Crystal & Theory & Pt–F distance in the transition state, breaking bond [angstrom] & ν$_{imag}$ of the transition state (magnitude, slab frozen) [cm-1] & net atomic Bader charges summed over the adsorbate in the transition state [e] & ΔE$_{ZPE}$‡ for the forward reaction [eV] \\
\hline
the reaction PtF5* → PtF4* + F* on Pt(111) & rev-vdW-DF2 & 2.41 & 159 & -1.16 & -0.03 \\